Within PET-MAD-S 1.6 (machine-learned potential), MnPdN2 (I-42d) (ε_[100] = -2.4%, uniaxial) is found to have an energy relative to the unstrained cell of -1.495 meV/atom and a uniaxial stress, positive in tension of -0.299 GPa.